Mn3(PO4)2 in P21/c
functional: r2SCAN+U
band gap pressure coefficient: 7.0 meV/GPa
computed slope of E_g versus the natural logarithm of volume: -0.44 eV
computed hydrostatic deformation potential of the lowest direct gap (dE/d ln V): -0.38 eV
d ln μ/d ln V of the magnetic moment μ: 0.02
bulk modulus: 62.6 GPa